DFT results

| crystal | space group | system | functional | result |
|---|---|---|---|---|
| NaInSi2O6 | C2/c | (22-1) surface | DFT (r2SCAN) | surface energy γ 1.14 J/m² |
| TiCoSi | Pnma | - | DFT (PBEsol) | average formation energy E_f for a vacancy set 2.50 eV |